Calculated properties

| Crystal | Symmetry | Case | Functional | Remark | Result |
|---|---|---|---|---|---|
| cubic Li2PdSb | #216 | - | DFT (PBEsol) | - | compression modulus 76 GPa |
| Ag10CoNi | I4/mmm | - | r2SCAN meta-GGA | - | net spin moment 0.18 μB/atom |
| elpasolite Cs2KGaF6 | - | - | DFT (PBEsol) | - | enthalpy of formation -2.86 eV/atom |
| trigonal K3HCl2 | #164 | uniaxial ε_[11-20] = +1.5%, ε_⊥ = 0 | r2SCAN meta-GGA | without LO-TO splitting | top zone-centre optical mode 620 cm^-1 |